DFT results

revTPSS predicts that AgAuAl2O4 [C2/m] (remark: doubtful: it includes the strain energy of another functional's geometry) has a ΔHf of -1.95 eV per atom.

vdW-DF3-opt2 predicts that BaSbAsP [C2] has a ΔHf of -0.63 eV per atom.

PBEsol gives Sc2ZrO [Cmmm] a ΔHf of -1.53 eV per atom.

PET-OMAD-S (machine-learned potential) gives Pd5Pt3Zn3 [Cm] a ΔHf of -0.33 eV per atom.

r2SCAN predicts that Hf2FeNi6 [C2/m] has a ΔHf of -0.39 eV per atom.

vdW-DF3-opt1 predicts that BeCdSi2P4 [I-4] has a ΔHf of -0.27 eV per atom.

LDA gives magnesium orthovanadate (Mg3V2O8) [R-3m] (remark: doubtful: it includes the strain energy of another functional's geometry) a ΔHf of -2.90 eV per atom.

r2SCAN predicts that Ag5Au3 [Pmm2] has a ΔHf of -0.04 eV per atom.

PET-MAD-S 1.6 (machine-learned potential) predicts that BaTa2Se5S [Cm] has a ΔHf of -1.11 eV per atom.

r2SCAN gives MgLaSi2 [I4_1/amd] a ΔHf of -0.63 eV per atom.

SCAN gives Co4Se5S3 [R3] (remark: doubtful: it includes the strain energy of another functional's geometry) a ΔHf of -0.30 eV per atom.

PBEsol predicts that Na2Te2AsPO10 [P1] has a ΔHf of -1.65 eV per atom.

PET-OMat-S (machine-learned potential) predicts that MgZnGa4Se6Te2 [C2] has a ΔHf of -0.61 eV per atom.

GAM gives MoNi2 [P6/mmm] (remark: doubtful: it includes the strain energy of another functional's geometry) a ΔHf of 0.04 eV per atom.

mBEEF gives NiCu3Ag3Zn [Amm2] (remark: doubtful: it includes the strain energy of another functional's geometry) a ΔHf of 0.09 eV per atom.

PBEsol predicts that PdAu4 [I4/m] has a ΔHf of -0.06 eV per atom.